When the first transition state in the aqueous cleavage of the Si-B bond of SiH2(OH)-BH3⁻ (a cluster model of boron-doped silicon) by water (helped by H3PO4) (3 further explicit waters, etchant at 1 mol/L, direct path with no adduct; at this point: H transfer) is calculated with ωB97M-V/SMD//B3LYP-D4, the Si-B Wiberg bond order (bond to the leaving group) is 0.95, the intrinsic atomic orbital charge on the central Si is 0.99 e and the intrinsic atomic orbital charge on the leaving B is -0.61 e.